formula  symmetry  system  functional  remark  defect formation energy [eV]
AlInN3Y  P3m1  neutral interstitial aluminum, 24-atom cell, from the pure elements  PBE  -  4.62
HfZr3C4  Pm-3m  neutral Zr-on-Hf antisite, 32-atom cell, from the pure elements  PET-MAD-S 1.6 (machine-learned potential)  -  0.14
Ge3N4  P31c  neutral O interstitial, 28-atom cell, N-rich  r2SCAN  -  1.16
S4TiZr  P-3m1  neutral zirconium-on-titanium antisite, 24-atom cell, from the pure elements  vdW-DF-C09  -  -0.78
NaBiSeTe  R3m  neutral Bi-on-Te antisite, 28-atom cell, from the pure elements  MACE-MPA-0+D3(BJ) (machine-learned potential)  -  1.24
Se3TeW2  Cm  neutral tungsten-on-tellurium antisite, 24-atom cell, from the pure elements  r2SCAN+rVV10  doubtful: it includes the strain energy of another functional's geometry  5.25
O8Ti3Zr  Cmmm  neutral titanium vacancy (site 2 of 2), 24-atom cell, from the pure elements  r2SCAN  -  16.29
α-bismuth arsenate  -  neutral hydrogen interstitial, 24-atom cell, from the pure elements  PBEsol  -  0.58
Cd6SSe5  P3m1  neutral sulfur-on-selenium antisite (site 4 of 5), 36-atom cell, from the pure elements  PET-OMat-S+D3(BJ) (machine-learned potential)  -  -0.25
In2GaAlO6  P-6m2  neutral Al-on-In antisite, 40-atom cell, from the pure elements  r2SCAN+D4  doubtful: it includes the strain energy of another functional's geometry  -2.80
BrI3Sn2  P3m1  neutral tin vacancy (next to 6 I), 24-atom cell, from the pure elements  LDA  -  2.19
MoSeTe  P-6m2  neutral Mo vacancy (next to 6 Te), 24-atom cell, from the pure elements  LDA  -  2.72
CHfNNb  P3m1  neutral niobium vacancy, 36-atom cell, from the pure elements  SevenNet-0 (machine-learned potential)  -  3.15
Li2CrO4  Cmcm  neutral O vacancy (2-fold site), 28-atom cell, from the pure elements  PBEsol  -  3.27
Co3GeSi2Ti3  P31m  neutral germanium-on-silicon antisite, 27-atom cell, from the pure elements  PBEsol  doubtful: it includes the strain energy of another functional's geometry  0.57
C2CaHfNi2  P-4m2  neutral hafnium vacancy, 24-atom cell, from the pure elements  PBEsol  doubtful: it includes the strain energy of another functional's geometry  5.72
manganese diboride (MnB2)  P6/mmm  neutral boron vacancy, 24-atom cell, Mn-rich  SevenNet-0 (machine-learned potential)  not the ground state  -0.37
As2BiO10Sb  P-1  neutral oxygen vacancy (site 3 of 5), 28-atom cell, from the pure elements  SCAN  doubtful: it includes the strain energy of another functional's geometry  0.71
Ge4SiSn3  Cm  neutral germanium vacancy (next to 3 Ge and 1 Si), under -0.5% of biaxial strain in the (11-20) plane (on the ordered crystal's own axes), 32-atom cell, from the pure elements  r2SCAN  doubtful: it includes the strain energy of another functional's geometry  2.62
GeSi7Ti8  C2/m  neutral hydrogen interstitial, 32-atom cell, from the pure elements  PBE  doubtful: it includes the strain energy of another functional's geometry  0.67
delta′-niobium nitride  -  neutral niobium vacancy, 36-atom cell, N-rich  r2SCAN  -  -0.37
Mo4SSe7  Pm  neutral H interstitial, 24-atom cell, from the pure elements  MACE-MPA-0+D3(BJ) (machine-learned potential)  -  0.64
AlGaInP3  P3m1  neutral aluminum-on-gallium antisite (site 1 of 2), 36-atom cell, from the pure elements  PBEsol  -  -0.37
tin disulfide (SnS2)  -  neutral sulfur vacancy in a sheet, 36-atom cell, Sn-rich  PBE  -  0.97